With r²SCAN+rVV10, we obtain for K9BiP4S16 (P21212) an enthalpy of formation of -1.1 eV/atom. With r2SCAN, we obtain for Ni2 Rh1 Ru1 (#8) an enthalpy of formation of 0.1 eV/atom. Calculations on C18H14N2O4S (#2) with r²SCAN+rVV10 yield an enthalpy of formation of -0.2 eV/atom. Calculations on Ag3 Ba3 Pd2 (#63) with r2SCAN yield an enthalpy of formation of -0.4 eV/atom. With r²SCAN+rVV10, we obtain for Ba1 Bi1 Pt1 (#187) an enthalpy of formation of -0.9 eV/atom. Calculations on BaAl2Ge2 (Pnma) with r2SCAN yield an enthalpy of formation of -0.5 eV/atom. With r2SCAN, we obtain for Sc2MgPt3 (P4/mmm) an enthalpy of formation of -1.2 eV/atom. Calculations on Cs5HAt4 (I4) with r²SCAN+rVV10 yield an enthalpy of formation of -1.3 eV/atom. With r²SCAN+U+rVV10, we obtain for Br5 Cd1 Mn1 Rb1 (#15) an enthalpy of formation of -1.3 eV/atom. With r²SCAN+U, we obtain for Cu1 F6 Ru1 (#2) an enthalpy of formation of -2.0 eV/atom. Calculations on Cs2 Ho1 Nd1 O4 (#164) with r2SCAN yield an enthalpy of formation of -2.8 eV/atom. With r2SCAN, we obtain for Bi1 O12 Sr3 V3 (#12) an enthalpy of formation of -2.7 eV/atom. Calculations on PtTi6N4 (Cmcm) with r2SCAN yield an enthalpy of formation of -1.7 eV/atom. With r2SCAN, we obtain for TbB3O6 (Pbcn) an enthalpy of formation of -3.0 eV/atom. With r2SCAN, we obtain for Nb1 Ru3 Y2 (#65) an enthalpy of formation of -0.4 eV/atom. Calculations on Pt5 Si3 Sr1 (#63) with r2SCAN yield an enthalpy of formation of -0.9 eV/atom. With r2SCAN, we obtain for Bi6 F8 O5 (#1) an enthalpy of formation of -2.1 eV/atom. Calculations on Cd1 Cl5 Ga1 (#15) with r²SCAN+rVV10 yield an enthalpy of formation of -1.4 eV/atom. Calculations on Mg1 O6 Pt1 Sr3 (#167) with r2SCAN yield an enthalpy of formation of -2.5 eV/atom. With r²SCAN+rVV10, we obtain for Ba2 Sb2 Sr1 (#14) an enthalpy of formation of -1.2 eV/atom. Calculations on I5 Mn1 Rb2 (#107) with r²SCAN+U+rVV10 yield an enthalpy of formation of -1.1 eV/atom. With r2SCAN, we obtain for Bi2 Mo1 O6 (#136) an enthalpy of formation of -1.6 eV/atom. With r2SCAN, we obtain for Sc5Co2Ir (I4/mcm) an enthalpy of formation of -0.4 eV/atom. Calculations on Ba2AcSbO6 (C2/m) with r2SCAN yield an enthalpy of formation of -2.8 eV/atom. Calculations on Au1 Ca1 Co1 P1 (#129) with r2SCAN yield an enthalpy of formation of -0.8 eV/atom. Calculations on Sr2Ce2Ge2O (I4/mmm) with r2SCAN yield an enthalpy of formation of -1.5 eV/atom. With r2SCAN, we obtain for Br8 Li6 Zn1 (#225) an enthalpy of formation of -1.6 eV/atom. Calculations on Fe1 Ni1 P1 (#129) with r2SCAN yield an enthalpy of formation of -0.4 eV/atom. With r2SCAN, we obtain for Cu3S2Cl2 (P2/m) an enthalpy of formation of -0.5 eV/atom. Calculations on Cu2 Sb1 Se3 (#12) with r²SCAN+rVV10 yield an enthalpy of formation of -0.1 eV/atom. With r²SCAN+U+rVV10, we obtain for H2 Mg4 Ni1 O6 (#164) an enthalpy of formation of -2.3 eV/atom. Calculations on C2H3O7PU (#14) with r²SCAN+rVV10 yield an enthalpy of formation of -1.8 eV/atom.